Calculations on the (11$\bar{2}$0) surface plane of AuCr$_4$GeC$_2$ (P$\bar{6}$m2) (5.8 Å film) with PBEsol yield a total magnetic moment per atom of 0.5 μB/atom.
With AM05, we obtain for the (11$\bar{2}$0) surface plane of Co$_2$RuLa (R3m) (6.2 Å film) a total magnetic moment per atom of 0.7 μB/atom.
Calculations on the (11$\bar{2}$0) surface plane of NiCo$_2$Ir (P$\bar{6}$m2) (6.5 Å film) with r2SCAN+rVV10 yield a total magnetic moment per atom of 1.4 μB/atom.
With BLYP, we obtain for spinel Ga$_2$MnO$_4$ (remark: not the ground state) a total magnetic moment per atom of 0.7 μB/atom.
With r²SCAN, we obtain for a (100) film of WB (about 10 Å thick, with V for the outermost W) a total magnetic moment per atom of 0.2 μB/atom.
With WC, we obtain for the (001) surface plane of Cu$_6$Pd$_5$Fe (Immm) (5.7 Å film) a total magnetic moment per atom of 0.3 μB/atom.
Calculations on the (110) surface plane of Co$_3$Ru$_2$ (Immm) (8.4 Å film) with HSE06 (remark: doubtful: the cells may be in different spin or electronic states, so their differences needn't come from the stated change) yield a total magnetic moment per atom of 1.2 μB/atom.
Calculations on a (010) film of Mn5Fe (about 11 Å thick, with V for the outermost Mn) with PBEsol (remark: doubtful) yield a total magnetic moment per atom of 0.0 μB/atom.
With r²SCAN, we obtain for the (11-20) surface of Co2NiCu3 (P3m1) (6.2 Å film) a total magnetic moment per atom of 0.7 μB/atom.
With PBEsol+SOC, we obtain for the (110) surface plane of PtCoSi (F$\bar{4}$3m) (3.9 Å film) a total magnetic moment per atom of 0.4 μB/atom.
With LDA+U+SOC, we obtain for the (110) surface plane of CuGd$_3$O$_6$ (P$\bar{1}$) (5.9 Å film) a total magnetic moment per atom of 2.1 μB/atom.
Experiment gives Mn4N (Pm-3m) a saturation moment per atom of 0.228 μB (ε, 77 K, magnetic measurement). Calculations on ε-Mn$_4$N with HSE06 yield a total magnetic moment per atom of 3.0 μB/atom.
With HSE06, we obtain for the (100) surface plane of CrBaS$_2$ (P4/nmm) (9.1 Å film) a total magnetic moment per atom of 1.0 μB/atom.
With HISS, we obtain for the (0001) surface plane of CoMgO$_3$ (R$\bar{3}$) (9.0 Å film) a total magnetic moment per atom of 0.2 μB/atom.
Calculations on the (110) surface plane of bcc Fe (Im$\bar{3}$m) (9.9 Å film) with r²SCAN yield a total magnetic moment per atom of 2.7 μB/atom.
Calculations on CoIrSr$_2$ (R3m) with vdW-DF2 yield a total magnetic moment per atom of 0.4 μB/atom.
With LDA, we obtain for the (001) surface plane of NiInO$_3$ (Pnma) (5.1 Å film) a total magnetic moment per atom of 0.2 μB/atom.
Calculations on the (100) surface plane of FeMnSi$_2$ (P2$_1$) (13.3 Å film) with PBEsol yield a total magnetic moment per atom of 0.4 μB/atom.
With PBEsol+SOC, we obtain for the (110) surface of MoMnAs (F-43m) (5.9 Å film) (remark: doubtful) a total magnetic moment per atom of 0.4 μB/atom.
With PBEsol, we obtain for the (110) surface plane of GaNiCoTi (F$\bar{4}$3m) (6.1 Å film) a total magnetic moment per atom of 0.0 μB/atom.
Calculations on Ni$_8$PtCo$_4$ (C2/m) with r²SCAN yield a total magnetic moment per atom of 1.1 μB/atom.
Calculations on the (110) surface plane of zircon-type DyAsO$_4$ (5.0 Å film) with HSE06 yield a total magnetic moment per atom of 0.8 μB/atom.
With PBEsol, we obtain for the (110) surface plane of SnCo$_2$Ti (P4/mmm) (4.3 Å film) a total magnetic moment per atom of 0.0 μB/atom.
With HISS, we obtain for the (101) surface plane of ZnCo$_4$ (I4/m) (8.9 Å film) (remark: doubtful: the cells may be in different spin or electronic states, so their differences needn't come from the stated change) a total magnetic moment per atom of 1.5 μB/atom.